Calculated properties

YO2 (space group P-1) was studied in r²SCAN, where its bulk over shear modulus equals 2.28, its longitudinal sound speed equals 6.52 km/s, its transverse sound speed equals 3.43 km/s, its mean sound speed equals 3.83 km/s, its Debye temperature equals 479 K and its minimum lattice thermal conductivity equals 1.3 W/(m K).